First-principles data

mTASK gives CdSiN2 (I-42d, No. 122) a calculated smallest direct gap of 3.385 eV. r2SCAN meta-GGA gives Sr2ZnPbS4 (P2/m) a mean distance from the Zn site to its 6 nearest neighbours of 2.777 Å. GGA-PBEsol gives TaMo (Cmme, No. 67) a formation energy of -0.07 eV/atom. r2SCAN meta-GGA predicts that AuInO2 (R-3m, No. 166) (remark: without LO-TO splitting) has a highest zone-center phonon of 642 cm-1. GGA-PBEsol gives Cu3Si2 (R-3m, No. 166) (+1.12% shear, axes [0001] and [1-100]) a lowest optical phonon at the zone centre (negative if imaginary) of 88.18 cm⁻¹. GGA-PBEsol predicts that LiLa2C3O9F (P-6m2, No. 187) (remark: doubtful: two programs disagree under PBEsol) has an electron effective mass of 1.60 m_e. GGA-PBEsol gives Li2AuInCl6 (R3, No. 146) (remark: without LO-TO splitting) a highest zone-center phonon of 277 cm-1. HSE06 hybrid DFT gives Fe5SiAs (P4/mmm, No. 123) a magnetic moment of 1.92 μB/atom. MACE-MPA-0 (machine-learned potential) gives Zr2PdCu3In2 (P-4m2, No. 115) a lowest optical phonon at the zone centre (negative if imaginary) of 38.60 cm⁻¹. HSE06+D3(BJ) predicts that C4F12P2 (P-1, No. 2) (under an applied pressure of 1 GPa) has a volume of 12.9 Å³/atom. r2SCAN+D3(BJ) gives ordered InSe0.5S0.5 (Cm, No. 8) (+1% [010] uniaxial strain) a volume of 25.4 Å³/atom. PBEsol+DMFT predicts that TcNiPdSe6 (P312, No. 149) has a largest lasting moment of a d shell in the paramagnet of 1.504 μB and a largest instantaneous moment of a d shell of 2.220 μB. HISS predicts that MnCo4Ga3 (R-3m, No. 166) (under biaxial strain of -2.4% in the (0001) plane) (remark: doubtful) has a volume of 13.4 Å³/atom. r2SCAN+D3(BJ) predicts that Sn2SiS3Se3 (P3m1, No. 156) (lattice parameters set to Sn2GeS3Se3 values) has a lowest optical phonon at the zone centre (negative if imaginary) of 18.87 cm⁻¹. GGA-PBEsol gives Sr2AuCu (R3m) a bulk modulus of 26 GPa. PBEsol+DMFT gives Ta2Ni4Al3Ge3 (I4/mmm) a calculated band gap of 0.00 eV.